1. CCHCHC(O)CHC* fragmentation step giving CHCHC* + CCHCO* on an Rh(111) slab: harmonic transition-state theory on r²SCAN+rVV10//rev-vdW-DF2 (remark: the same calculation in rev-vdW-DF2 missed its lab check on barriers; the slab's lower magnetic state isn't used) log10 of the forward rate constant in s⁻¹ (200 °C) 3.4, log10 of the forward rate constant in s⁻¹ (300 °C) 5.2, log10 of the forward rate constant in s⁻¹ (400 °C) 6.5, log10 of the backward rate constant in s⁻¹ (300 °C, per site at unit coverages) 4.8
2. CH$_3$C(CH)NCCH(ads) → CH$_3$C(C)NCCH(ads) + H(ads) on CoSi(100) with mixed Co/Si termination: harmonic transition-state theory on r²SCAN+rVV10//rev-vdW-DF2 (remark: the same calculation in rev-vdW-DF2 missed its lab check on barriers; the slab's lower magnetic state isn't used) log10 of the forward rate constant in s⁻¹ (200 °C) 1.3, log10 of the forward rate constant in s⁻¹ (300 °C) 3.4, log10 of the forward rate constant in s⁻¹ (400 °C) 4.9, log10 of the backward rate constant in s⁻¹ (300 °C, per site at unit coverages) 6.9
3. Rh(PF$_3$)$_2$* + AlH$_3$Cl* → RhH(PF$_3$)$_2$* + AlH$_2$Cl* on RhAl(110) (Al/Rh termination): harmonic transition-state theory on RPBE//rev-vdW-DF2 (remark: only an estimate, as no saddle converged) log10 of the forward rate constant in s⁻¹ (200 °C, per site at unit coverages) -8.9, log10 of the forward rate constant in s⁻¹ (300 °C, per site at unit coverages) -5.1, log10 of the forward rate constant in s⁻¹ (400 °C, per site at unit coverages) -2.4, log10 of the backward rate constant in s⁻¹ (300 °C, per site at unit coverages) -9.1
4. Ru(C$_2$H$_5$)(CO)* fragmentation step giving Ru(CO)* + C$_2$H$_5$* on an Ru(10$\bar{1}$5) slab: harmonic transition-state theory on optB88-vdW//rev-vdW-DF2 (remark: the same calculation in rev-vdW-DF2 missed its lab check on barriers) log10 of the forward rate constant in s⁻¹ (200 °C) 9.6, log10 of the forward rate constant in s⁻¹ (300 °C) 10.1, log10 of the forward rate constant in s⁻¹ (400 °C) 10.5, log10 of the backward rate constant in s⁻¹ (300 °C, per site at unit coverages) 9.0
5. elementary step Al(CH$_3$)$_2$Cl* + Ti(CH$_3$)Cl$_3$* → Al(CH$_3$)$_2$Cl$_2$* + Ti(CH$_3$)Cl$_2$* on the Al-terminated (110) surface of γ-TiAl: harmonic transition-state theory on r²SCAN+rVV10//rev-vdW-DF2 (remark: the same calculation in rev-vdW-DF2 missed its lab check on barriers; the saddle is only one stage's, and another may be higher; DFT didn't follow the whole path; the slab's lower magnetic state isn't used) log10 of the forward rate constant in s⁻¹ (200 °C, per site at unit coverages) 2.6, log10 of the forward rate constant in s⁻¹ (300 °C, per site at unit coverages) 4.6, log10 of the forward rate constant in s⁻¹ (400 °C, per site at unit coverages) 6.0
6. dissociation step cyclo[C(CH$_3$)(SiCl)CHCHCHCH]_ads → CpMe_ads + SiCl_ads on the PtSi(011) slab terminated by Si (bulk cell axes b < a < c): harmonic transition-state theory on RPBE//rev-vdW-DF2 (remark: the surface itself rearranges; no saddle, as the path falls straight to the products) log10 of the forward rate constant in s⁻¹ (200 °C) 7.5, log10 of the forward rate constant in s⁻¹ (300 °C) 8.7, log10 of the forward rate constant in s⁻¹ (400 °C) 9.5
7. the reaction cyclo[CH(SiCl)CHCHCHCH]* → (Cp)* + SiCl* on Ru/Si-terminated CsCl-type RuSi(110): harmonic transition-state theory on RPBE//rev-vdW-DF2 log10 of the forward rate constant in s⁻¹ (200 °C) 5.2, log10 of the forward rate constant in s⁻¹ (300 °C) 6.6, log10 of the forward rate constant in s⁻¹ (400 °C) 7.5, log10 of the backward rate constant in s⁻¹ (300 °C, per site at unit coverages) 9.4
8. the reaction C2H4* → CH2CH* + H* on Co/Si-terminated CoSi2(110): harmonic transition-state theory on RPBE//rev-vdW-DF2 log10 of the forward rate constant in s⁻¹ (200 °C) 0.3, log10 of the forward rate constant in s⁻¹ (300 °C) 2.5, log10 of the forward rate constant in s⁻¹ (400 °C) 4.1, log10 of the backward rate constant in s⁻¹ (300 °C, per site at unit coverages) 5.5, log10 of the reaction probability per collision from the gas (300 °C) -7.6
9. the reaction HCN* → CN* + H* on Ir(111): harmonic transition-state theory on optB88-vdW//rev-vdW-DF2 (remark: the same calculation in rev-vdW-DF2 missed its lab check on barriers) log10 of the forward rate constant in s⁻¹ (200 °C) 3.3, log10 of the forward rate constant in s⁻¹ (300 °C) 5.1, log10 of the forward rate constant in s⁻¹ (400 °C) 6.4, log10 of the backward rate constant in s⁻¹ (300 °C, per site at unit coverages) 3.6, log10 of the reaction probability per collision from the gas (300 °C) -1.1
10. loss of one Cl atom from adsorbed TaCl$_5$ to the surface, forming TaCl$_4$* and Cl*, on Si-terminated TaSi$_2$(10$\bar{1}$2): harmonic transition-state theory on RPBE//rev-vdW-DF2 log10 of the forward rate constant in s⁻¹ (200 °C) 10.6, log10 of the forward rate constant in s⁻¹ (300 °C) 11.1, log10 of the forward rate constant in s⁻¹ (400 °C) 11.4, log10 of the backward rate constant in s⁻¹ (300 °C, per site at unit coverages) 6.6, log10 of the reaction probability per collision from the gas (300 °C) -7.5
11. surface reaction MoF$_4$_ads → MoF$_3$_ads + F_ads on single-crystal Mo(321): harmonic transition-state theory on r²SCAN+rVV10//rev-vdW-DF2 (remark: the same calculation in rev-vdW-DF2 missed its lab check on barriers) log10 of the forward rate constant in s⁻¹ (200 °C) 11.2, log10 of the forward rate constant in s⁻¹ (300 °C) 11.5, log10 of the forward rate constant in s⁻¹ (400 °C) 11.8, log10 of the backward rate constant in s⁻¹ (300 °C, per site at unit coverages) 4.8
12. decomposition of adsorbed Mo(HF)NF to adsorbed MoNF and HF over the Mo/N-terminated (001) surface of β-Mo$_2$N: harmonic transition-state theory on optB88-vdW//rev-vdW-DF2 (remark: the same calculation in rev-vdW-DF2 missed its lab check on barriers; no saddle, as the path falls straight to the products) log10 of the forward rate constant in s⁻¹ (200 °C) 12.2, log10 of the forward rate constant in s⁻¹ (300 °C) 12.3, log10 of the forward rate constant in s⁻¹ (400 °C) 12.4
13. the reaction Ni(Cp)* + H* → Ni* + CpH* on Si-terminated NiSi2(111): harmonic transition-state theory on rev-vdW-DF2 (remark: this method missed its lab check on barriers; the saddle is only one stage's, and another may be higher; DFT didn't follow the whole path) log10 of the forward rate constant in s⁻¹ (200 °C, per site at unit coverages) -3.1, log10 of the forward rate constant in s⁻¹ (300 °C, per site at unit coverages) -0.5, log10 of the forward rate constant in s⁻¹ (400 °C, per site at unit coverages) 1.3, log10 of the backward rate constant in s⁻¹ (300 °C, per site at unit coverages) 0.6
14. the reaction HN(CH3)2* → CH3NHCH2* + H* on W(110): harmonic transition-state theory on RPBE//rev-vdW-DF2 log10 of the forward rate constant in s⁻¹ (200 °C) 5.9, log10 of the forward rate constant in s⁻¹ (300 °C) 7.0, log10 of the forward rate constant in s⁻¹ (400 °C) 7.8, log10 of the backward rate constant in s⁻¹ (300 °C, per site at unit coverages) 1.7, log10 of the reaction probability per collision from the gas (300 °C) -5.7
15. reaction TiCp(NH)Cl* → Ti(HCl)CpN* on N/Ti-terminated TiN(100): harmonic transition-state theory on rev-vdW-DF2 (remark: this method missed its lab check on barriers; probably too high; only an estimate, as no saddle converged) log10 of the forward rate constant in s⁻¹ (200 °C) -51.3, log10 of the forward rate constant in s⁻¹ (300 °C) -39.4, log10 of the forward rate constant in s⁻¹ (400 °C) -30.9
16. surface reaction CoO(CH$_2$CHCH$_2$)_ads → Co(CH$_2$CHCH$_2$)_ads + O_ads on single-crystal Co(0001): harmonic transition-state theory on RPBE//rev-vdW-DF2 log10 of the forward rate constant in s⁻¹ (200 °C) 8.1, log10 of the forward rate constant in s⁻¹ (300 °C) 8.9, log10 of the forward rate constant in s⁻¹ (400 °C) 9.5, log10 of the backward rate constant in s⁻¹ (300 °C, per site at unit coverages) 10.4
17. the reaction CH3N(CH)CH2CH2N(CH3)CH3* → CH3N(CH)CH2CH2N(CH2)CH3* + H* on Al/Co-terminated CoAl(110): harmonic transition-state theory on optB88-vdW//rev-vdW-DF2 (remark: the same calculation in rev-vdW-DF2 missed its lab check on barriers) log10 of the forward rate constant in s⁻¹ (200 °C) 1.9, log10 of the forward rate constant in s⁻¹ (300 °C) 3.6, log10 of the forward rate constant in s⁻¹ (400 °C) 4.8, log10 of the backward rate constant in s⁻¹ (300 °C, per site at unit coverages) 4.0
18. reaction Ni(CH2CHCH2)(Cp)* + H* → Ni(CH2CHCH2)* + CpH* on Ni/Si-terminated NiSi(010) (axes b < a < c): harmonic transition-state theory on RPBE//rev-vdW-DF2 (remark: the path may rise further; only an estimate, as no saddle converged) log10 of the forward rate constant in s⁻¹ (200 °C, per site at unit coverages) 4.7, log10 of the forward rate constant in s⁻¹ (300 °C, per site at unit coverages) 6.1, log10 of the forward rate constant in s⁻¹ (400 °C, per site at unit coverages) 7.0, log10 of the backward rate constant in s⁻¹ (300 °C, per site at unit coverages) -8.9
19. SiICH3* → SiCH3* + I* on the Si-terminated tetragonal MoSi2(112) surface: harmonic transition-state theory on RPBE//rev-vdW-DF2 (remark: the saddle is mainly another motion than the bond's breaking) log10 of the forward rate constant in s⁻¹ (200 °C) 11.1, log10 of the forward rate constant in s⁻¹ (300 °C) 11.3, log10 of the forward rate constant in s⁻¹ (400 °C) 11.5
20. surface reaction CH$_3$CC_ads → CH$_2$CC_ads + H_ads on single-crystal Cu(111): harmonic transition-state theory on rev-vdW-DF2 (remark: this method missed its lab check on barriers) log10 of the forward rate constant in s⁻¹ (200 °C) -1.0, log10 of the forward rate constant in s⁻¹ (300 °C) 1.3, log10 of the forward rate constant in s⁻¹ (400 °C) 2.9, log10 of the backward rate constant in s⁻¹ (300 °C, per site at unit coverages) 7.6
21. reaction Al(CH3CH(CH2)CH3)2(CH3CH(CH3)O)* → Al(CH3CH(CH2)CH3)(CH3CH(CH3)O)* + CH3CH(CH2)CH3* on Al-terminated Al3Ti(110): harmonic transition-state theory on optB88-vdW//rev-vdW-DF2 (remark: the same calculation in rev-vdW-DF2 missed its lab check on barriers; no saddle, as the path falls straight to the products) log10 of the forward rate constant in s⁻¹ (200 °C) 11.5, log10 of the forward rate constant in s⁻¹ (300 °C) 11.6, log10 of the forward rate constant in s⁻¹ (400 °C) 11.6, log10 of the backward rate constant in s⁻¹ (300 °C, per site at unit coverages) 9.7, log10 of the reaction probability per collision from the gas (300 °C) 0.0
22. loss of one H atom from adsorbed CH$_3$CHCH to the surface, forming CH$_3$CCH* and H*, on Al-terminated Al$_3$Ta(110): harmonic transition-state theory on r²SCAN+rVV10//rev-vdW-DF2 (remark: the same calculation in rev-vdW-DF2 missed its lab check on barriers) log10 of the forward rate constant in s⁻¹ (200 °C) 1.7, log10 of the forward rate constant in s⁻¹ (300 °C) 3.5, log10 of the forward rate constant in s⁻¹ (400 °C) 4.8, log10 of the backward rate constant in s⁻¹ (300 °C, per site at unit coverages) 8.9
23. loss of one H atom from adsorbed C$_2$H$_5$ to the surface, forming C$_2$H$_4$* and H*, on Al-terminated RuAl(100): harmonic transition-state theory on optB88-vdW//rev-vdW-DF2 (remark: the same calculation in rev-vdW-DF2 missed its lab check on barriers) log10 of the forward rate constant in s⁻¹ (200 °C) 1.3, log10 of the forward rate constant in s⁻¹ (300 °C) 3.4, log10 of the forward rate constant in s⁻¹ (400 °C) 4.8, log10 of the backward rate constant in s⁻¹ (300 °C, per site at unit coverages) 6.3
24. surface reaction SiH$_2$Cl_ads → SiHCl_ads + H_ads on single-crystal Ni(111): harmonic transition-state theory on RPBE//rev-vdW-DF2 log10 of the forward rate constant in s⁻¹ (200 °C) 10.3, log10 of the forward rate constant in s⁻¹ (300 °C) 10.8, log10 of the forward rate constant in s⁻¹ (400 °C) 11.1, log10 of the backward rate constant in s⁻¹ (300 °C, per site at unit coverages) 11.1
25. ligand dissociation over Si-terminated Mo$_3$Si(110) (*Mo((CH$_3$)$_3$CN) → *Mo + *(CH$_3$)$_3$CN): harmonic transition-state theory on optB88-vdW//rev-vdW-DF2 (remark: the same calculation in rev-vdW-DF2 missed its lab check on barriers) log10 of the forward rate constant in s⁻¹ (200 °C) 1.4, log10 of the forward rate constant in s⁻¹ (300 °C) 3.4, log10 of the forward rate constant in s⁻¹ (400 °C) 4.8, log10 of the backward rate constant in s⁻¹ (300 °C, per site at unit coverages) 6.7
26. elementary step HCl* + O* → OH* + Cl* on NiAl(110) with mixed Al/Ni termination: harmonic transition-state theory on rev-vdW-DF2 (remark: this method missed its lab check on barriers; a lower minimum lies just before the saddle) log10 of the forward rate constant in s⁻¹ (200 °C, per site at unit coverages) 12.5, log10 of the forward rate constant in s⁻¹ (300 °C, per site at unit coverages) 12.3, log10 of the forward rate constant in s⁻¹ (400 °C, per site at unit coverages) 12.1
27. decomposition of adsorbed Al(N(CH$_3$)$_2$)F to adsorbed AlF and N(CH$_3$)$_2$ on the Al/Ir termination of IrAl(110): harmonic transition-state theory on r²SCAN+rVV10//rev-vdW-DF2 (remark: the same calculation in rev-vdW-DF2 missed its lab check on barriers) log10 of the forward rate constant in s⁻¹ (200 °C) 5.3, log10 of the forward rate constant in s⁻¹ (300 °C) 6.6, log10 of the forward rate constant in s⁻¹ (400 °C) 7.5, log10 of the backward rate constant in s⁻¹ (300 °C, per site at unit coverages) 9.9
28. elementary step *SiCl$_3$OC(CH$_3$)(CHC(CH$_3$)(O)) → *SiCl$_2$OC(CH$_3$)(CHC(CH$_3$)(O)) + *Cl on the Si termination of RhSi(011) (structure type MnP, cell axes b < a < c): harmonic transition-state theory on optB88-vdW//rev-vdW-DF2 (remark: the same calculation in rev-vdW-DF2 missed its lab check on barriers; a lower, chelated state may have been missed) log10 of the forward rate constant in s⁻¹ (200 °C) 3.0, log10 of the forward rate constant in s⁻¹ (300 °C) 4.6, log10 of the forward rate constant in s⁻¹ (400 °C) 5.8
29. dissociation step c-CH(SiI$_3$)CHCHCHCH(ad) → c-C5H5(ad) + SiI$_3$(ad) on the Si-terminated (011) facet of IrSi (axis convention b < a < c): harmonic transition-state theory on RPBE//rev-vdW-DF2 log10 of the forward rate constant in s⁻¹ (200 °C) 2.2, log10 of the forward rate constant in s⁻¹ (300 °C) 4.4, log10 of the forward rate constant in s⁻¹ (400 °C) 5.9, log10 of the backward rate constant in s⁻¹ (300 °C, per site at unit coverages) -2.2, log10 of the reaction probability per collision from the gas (300 °C) -12.1
30. the reaction N2* → 2 N* on N-terminated ε-TaN(10-11): harmonic transition-state theory on RPBE//rev-vdW-DF2 log10 of the forward rate constant in s⁻¹ (200 °C) 2.4, log10 of the forward rate constant in s⁻¹ (300 °C) 4.2, log10 of the forward rate constant in s⁻¹ (400 °C) 5.6, log10 of the backward rate constant in s⁻¹ (300 °C, per site at unit coverages) -9.8, log10 of the reaction probability per collision from the gas (300 °C) -4.6